Simulation summary

PET-MAD-S 1.6 (machine-learned potential) run on TiSnSe4 (space group No. 74) finished: formation enthalpy = -0.8 eV atom⁻¹
PBE run on Hf3V4Fe3Si6 (space group No. 189) finished: formation enthalpy = -0.5 eV atom⁻¹
PBEsol run on PtNi7 (space group No. 12) finished: average volume per atom = 11 Å^3/atom
SevenNet-0 (machine-learned potential) run on Cu2AlGaO4 (space group Imm2) finished: average volume per atom = 11 Å^3/atom